Computed values

Ta on the Al site at the (112)[1-10] symmetric tilt grain boundary in θ-CuAl₂, 1 solute atom per 0.83 nm² by PBEsol (remark: not checked against measurements) => impurity segregation energy at the most favourable site with respect to a substitutional lattice site in bulk CuAl₂ (negative = exothermic) -0.51 eV
θ-CuAl₂(001) (Al-terminated)/WC-type TaN(0001) (Ta-terminated) CSL interface with Ru in place of Cu, solute coverage 1 atom per 1.08 nm², 3:15 coincidence cell, 15° rotation, TaN strained 0.1% and -3.7% by r²SCAN (remark: not checked against measurements; an idealized interface, with no sites tried inside the TaN) => impurity segregation energy at the most favourable site with respect to a substitutional lattice site in bulk CuAl₂ (negative = exothermic) -0.68 eV
Co substituting for Al at the coincidence interface of Al-terminated θ-CuAl2(001) with Ti(0001), substituting for Al 1.2 Å from the interface plane, one solute atom per 1.08 nm², matched at 3:15 surface cells, rotated by 15°, Ti strained by 0.1% and -3.6% by r²SCAN (remark: not checked against measurements; an idealized interface, with no sites tried inside the Ti; the partner has distorted; may depend strongly on the coverage; the host has moments that may be an artifact; the interface was relaxed in a higher electronic state) => impurity segregation energy with respect to a substitutional lattice site in bulk CuAl₂ (negative if bound) -0.84 eV